Calculated properties

1. amorphous Al2O3 with 7.2 OH per nm², surface O atom (bonded to 2 Al; accepting an H bond from N; 2.3 Å below the adsorbate-free surface's top heavy atom) beside reacted Zr(NEtMe)4 (turned into C12H33N4Zr (with H from the slab, on O)), coverage 0.45 per nm²: r²SCAN on r²SCAN+rVV10 geometries (remark: one small patch, and a learned potential made the glass; the surface is metastable, as it has a lower form; other products may be lower) Bader charge on O in the ground state -1.62 e, Bader charge on O in the core-hole state, including the charge of the hole -0.91 e
2. a-InGaZnO (In:Ga:Zn = 5:1:6), O atom (bonded to 4 Zn; 3.23 Å from the defect) at an O vacancy (charge +2; the missing O was bonded to 2 In and 2 Zn; nearest metals Zn at 2.1 Å, In at 2.2 Å, In at 2.6 Å, Zn at 2.8 Å and Zn at 3.1 Å): DFT (r2SCAN) (remark: not checked against measurements; a learned potential made the glass; without the cell's charged background, about 0.2 eV higher per unit of positive charge; with the core hole its sign may differ) initial-state O 1s core-level binding energy shift relative to the O average in the defect-free film 0.18 eV, O 1s binding energy shift without final-state effects, relative to the same atom in the absence of the defect 0.23 eV
3. thermal ALD of Ti5Si3 on Si/Ti-terminated Ti5Si3(0001) from TiCpCl3, then SiH3N(CH3)2, doses: 10 Pa for 2 s then 100 Pa for 10 s, with 5 s purges: a mean-field microkinetic model on rev-vdW-DF2 (worse than guessing on published processes) (remark: this model missed its lab check; the model has no sink for the precursor's carbon, so any that stays limits growth; no growth of Ti5Si3, with solid SiC favoured; that may be false, as this functional puts deposition too far uphill) net growth per cycle (GPC) of Si at 300 °C 0.00 atoms/nm², net growth per cycle (GPC) of Ti at 300 °C 0.00 atoms/nm², net growth per cycle (GPC) of Si at 400 °C 0.00 atoms/nm², net growth per cycle (GPC) of Ti at 400 °C 0.00 atoms/nm²
4. W in Im-3m, step along [0-11] (that of faces tilted towards (100)) on the (211) surface, unreconstructed, one layer high, from the vicinal (833) surface with terraces 10.0 Å wide, for the W atom with 13 neighbours within 3.28 Å: DFT-PBEsol outward relaxation perpendicular to the vicinal surface relative to the bulk-terminated position 0.03 Å, average bond length change relative to bulk -0.6 %, occupied d-band center relative to the Fermi level -3.05 eV